First-principles data

* Mg3RhAg (Cmcm, no. 63): SCAN+rVV10 density of states within about 0.4 eV of the Fermi level 0.374 states/eV per atom
* anti-ThCr2Si2-type Gd2BiO2, Gd-site Ce (Ce(Gd)), x_Ce = 25%: DFT-HSE06 density of states within about 0.4 eV of the Fermi level 0.117 states/eV per atom, net spin moment of the cell 22.06 μB, largest spin moment on one atom 6.869 μB
* ThSi2-type YSi2 (I41/amd, no. 141), Si-site Ag (Ag(Si)), x_Ag = 12.5%: HSEsol density of states within about 0.4 eV of the Fermi level 0.269 states/eV per atom
* TiRu3P2 (Pmc21), neutral Ru-on-P antisite (next to 8 Ru and 1 Ti), 24-atom cell: vdW-DF3-opt1 density of states within about 0.4 eV of the Fermi level 0.559 states/eV per atom
* Pt2CuAl3 (P-4m2), Ni substituting for Pt, 1 in 8: DFT-PBEsol density of states within about 0.4 eV of the Fermi level 0.399 states/eV per atom
* TaSn2PtSe8 (P3m1, no. 156), Sn-site Ga (Ga(Sn)) (site 2 of 2), x_Ga = 12.5%: rVV10 density of states within about 0.4 eV of the Fermi level 0.362 states/eV per atom
* Ti2Pt3Cu3 (R32, no. 155), Pt-site Pd (Pd(Pt)), 1-in-12 replacement: DFT-HSE06 density of states within about 0.4 eV of the Fermi level 0.307 states/eV per atom
* Nb2Ge (I4/mcm), neutral Ge vacancy, 24-atom cell: DFT-r2SCAN density of states within about 0.4 eV of the Fermi level 0.733 states/eV per atom
* La3Al2 (P4/mbm, no. 127), Al-site Ga (Ga(Al)), x_Ga = 25%: DFT-HSE06 density of states within about 0.4 eV of the Fermi level 0.877 states/eV per atom
* RhNiZn2 (P4/mmm, no. 123), neutral antisite Zn on the Rh sublattice (Zn(Rh)), supercell of 32 atoms: DFT-HSE06 density of states within about 0.4 eV of the Fermi level 0.198 states/eV per atom
* FeNi14Si (P4/mmm), neutral H interstitial, 32-atom cell: GAM density of states within about 0.4 eV of the Fermi level 1.177 states/eV per atom, spin polarisation near the Fermi level -65.83 %, net spin moment of the cell 20.55 μB, largest spin moment on one atom 3.031 μB
* Zr4AuIn3 (P4/mmm, no. 123), neutral antisite Au on the In sublattice (Au(In)) (site 1 of 2), supercell of 32 atoms: r²SCAN+SOC density of states within about 0.4 eV of the Fermi level 0.676 states/eV per atom
* La8As3Se5 (R-3m, no. 166), Se-site Te (Te(Se)) (site 1 of 3), 1-in-10 replacement: DFT-r2SCAN density of states within about 0.4 eV of the Fermi level 0.475 states/eV per atom
* HfTe4 (C2/c, no. 15): DFT (LDA) density of states within about 0.4 eV of the Fermi level 0.274 states/eV per atom
* Zr5Ge3N (P63/mcm), neutral Zr-on-Ge antisite, 36-atom cell: rMS-RPBEl density of states within about 0.4 eV of the Fermi level 0.491 states/eV per atom
* Sc4TiAl3 (P4/mmm, no. 123), neutral Sc vacancy (V(Sc)), supercell of 32 atoms: DFT (LDA) density of states within about 0.4 eV of the Fermi level 0.928 states/eV per atom, spin polarisation near the Fermi level 9.23 %, net spin moment of the cell 9.463 μB, largest spin moment on one atom 1.552 μB
* MnSnSe4 (P-1): r²SCAN+rVV10 density of states within about 0.4 eV of the Fermi level 0.233 states/eV per atom, spin polarisation near the Fermi level 33.52 %, shear modulus (Hill average) 17.83 GPa, Young's modulus (Hill average) 45.54 GPa, largest spin moment on one atom 3.439 μB, Poisson's ratio (Hill average) 0.277
* Ni3In (Pm-3m, no. 221), Ni-site Mn (Mn(Ni)), x_Mn = 8.33%: r²SCAN+rVV10 density of states within about 0.4 eV of the Fermi level 0.693 states/eV per atom, spin polarisation near the Fermi level -39.61 %, net spin moment of the cell 6.733 μB, largest spin moment on one atom 3.808 μB
* TaNb2WCo8 (P3m1, no. 156), neutral Nb vacancy (V(Nb)) (next to 12 Co, 1 Nb and 3 Ta), supercell of 36 atoms: AM05 density of states within about 0.4 eV of the Fermi level 1.471 states/eV per atom, spin polarisation near the Fermi level -10.71 %, net spin moment of the cell 14.52 μB, largest spin moment on one atom 0.860 μB
* brownmillerite Ca2MnAlO5, O-site N (N(O)) (next to 2 Al), 1-in-20 replacement: HISS density of states within about 0.4 eV of the Fermi level 0.025 states/eV per atom, spin polarisation near the Fermi level 100 %, net spin moment of the cell 15 μB, largest spin moment on one atom 3.475 μB
* CaCuO2 (Cmmm, no. 65): DFT-HSE06 density of states within about 0.4 eV of the Fermi level 0.167 states/eV per atom
* Ga7N3Sb2As2 (P1, no. 1): DFT-PBEsol density of states within about 0.4 eV of the Fermi level 0.115 states/eV per atom, energy of mixing from Ga7N3As4 and Ga7N3Sb4 in the R3 structure 17.10 meV/atom
* Sr2AgGa4Ge3 (C222), In substituting for Ga (site 2 of 3), 1 in 12: BEEF-vdW density of states within about 0.4 eV of the Fermi level 0.326 states/eV per atom
* PtNiCuAl (Pmmm, no. 47): DFT-r2SCAN density of states within about 0.4 eV of the Fermi level 0.301 states/eV per atom
* Y4Pd3Cu (Pmm2, no. 25), neutral Y vacancy (V(Y)) (next to 2 Cu and 5 Pd), supercell of 32 atoms: DFT-PBEsol density of states within about 0.4 eV of the Fermi level 0.690 states/eV per atom
* alpha-Sn (Fd-3m, no. 227), substitutional Al atom (Al(Sn)), x_Al = 12.5%: DFT-HSE06 density of states within about 0.4 eV of the Fermi level 0.351 states/eV per atom
* VPt4Ni3 (I4/mmm), neutral H interstitial, 32-atom cell: DFT-PBEsol density of states within about 0.4 eV of the Fermi level 1.251 states/eV per atom, spin polarisation near the Fermi level -12.75 %, largest spin moment on one atom 0.379 μB
* La3Rh2Ag2Ge4 (Immm, no. 71), Ag-site Pt (Pt(Ag)), 1-in-6 replacement: DFT-HSE06 density of states within about 0.4 eV of the Fermi level 0.441 states/eV per atom
* Sr2Zn3Ga5 (P-4m2, no. 115), neutral Sr vacancy (V(Sr)), supercell of 30 atoms: r²SCAN+D3(BJ)-ATM density of states within about 0.4 eV of the Fermi level 0.344 states/eV per atom
* TiPd2 (I4/mmm, no. 139), Pd-site Nb (Nb(Pd)), 1-in-18 replacement: r²SCAN+D3(BJ) density of states within about 0.4 eV of the Fermi level 0.672 states/eV per atom
* Ti2Co4Al3 (P-3m1, no. 164): r²SCAN+rVV10 density of states within about 0.4 eV of the Fermi level 0.409 states/eV per atom, spin polarisation near the Fermi level 30.18 %, largest spin moment on one atom 1.277 μB
* Hf2TiNi4Ge4 (Immm, no. 71): HSE12 density of states within about 0.4 eV of the Fermi level 0.226 states/eV per atom